{"formula": "LuBi3O4Br4", "sg": "I4mm", "xc": "SevenNet-l3i5+D3(BJ) (machine-learned potential)", "average volume per atom [Å³/atom]": 20}
{"formula": "Co3Ga2Al intermetallic", "sg": "P4/mmm", "xc": "BEEF-vdW", "wavenumber of the lowest-lying optical phonon at the Brillouin zone centre (negative if imaginary) [cm-1]": 128.3}
{"formula": "BaPdSn intermetallic", "sg": "P63/mmc", "xc": "vdW-DF-C09", "wavenumber of the lowest-lying optical phonon at the Brillouin zone centre (negative if imaginary) [cm-1]": 43.63}
{"formula": "In4PAs3", "sg": "Amm2", "xc": "SCAN+rVV10", "average volume per atom [Å³/atom]": 27}
{"formula": "SnSi7 (tin silicide)", "sg": "Amm2", "case": "+2.25% uniaxial strain along [001]", "xc": "DFT-HSE06", "computed Eg^dir [eV]": 0.975}
{"formula": "LaHSe2", "sg": "P21/m", "xc": "DFT-PBEsol", "E_form [eV per atom]": -1.3}
{"formula": "Cs3AsS3", "sg": "R3m", "xc": "r2SCAN+D4", "wavenumber of the lowest-lying optical phonon at the Brillouin zone centre (negative if imaginary) [cm-1]": 43.06, "one-third of the trace of the high-frequency dielectric tensor": 3.779, "static refractive index n(0) averaged over directions": 1.944, "Δn (ne − no)": -0.109}
{"formula": "K4InBr5 (potassium indium bromide)", "sg": "I4/m", "xc": "DFT-r2SCAN", "lattice parameter a [Å]": 10.47, "c lattice constant [Å]": 6.607, "mass per unit volume [g/cm3]": 3.078, "mean nearest-neighbour distance [Å]": 3.296, "average nearest-neighbor distance around Br (CN = 6) [Å]": 3.308}